Computed values

According to rev-vdW-DF2, sudovikovite (PtSe2) has a density of states within about 0.4 eV of the Fermi energy of 0.268 states/eV per atom. According to PBEsol, neutral interstitial O in AgAu2 (P-3m1, trigonal) (27-atom supercell) has a density of states within about 0.4 eV of the Fermi energy of 0.312 states/eV per atom.